First-principles data

Sn2RbCl5 (Fmmm), Au substitutional on Sn, substituted fraction x = 1/8
functional: DFT (LDA)
remark: doubtful
total spin moment per cell: 0.117 μB
largest single-site spin moment (m_max): 0.021 μB

USiSe (I4/mmm), Bi substitutional on Se, x_Bi = 25%
functional: DFT-HSE06
total spin moment per cell: 7.518 μB
largest single-site spin moment (m_max): 1.903 μB

Au3Pd12Mn (P4/mmm), Cu substitutional on Pd (site 5 of 5), substituted fraction x = 1/24
functional: DFT-r2SCAN
remark: doubtful
total spin moment per cell: 11.64 μB

BaH2SiP4O14 (P-1), N substitutional on O (site 5 of 7), x_N = 3.57%
functional: DFT (LDA)
total spin moment per cell: 1.001 μB
largest single-site spin moment (m_max): 0.539 μB

Al2Bi2SrO7 (R32), Sn substitutional on Bi, substituted fraction x = 1/8
functional: DFT-PBEsol
total spin moment per cell: 1 μB
largest single-site spin moment (m_max): 0.115 μB

rock-salt ZnO, vanadium substitutional on Zn, x_V = 12.5%
functional: r²SCANh
total spin moment per cell: 2.996 μB
largest single-site spin moment (m_max): 2.636 μB

chalcopyrite CuAlS2 (I-42d), Bi substituting for S, 1 in 16
functional: DFT (LDA)
remark: doubtful
total spin moment per cell: 0.000 μB
largest single-site spin moment (m_max): 0.000 μB

NaCl-type RaO, Cs substitutional on Ra, substituted fraction x = 1/16
functional: MS-B86bl
remark: doubtful
total spin moment per cell: 0.994 μB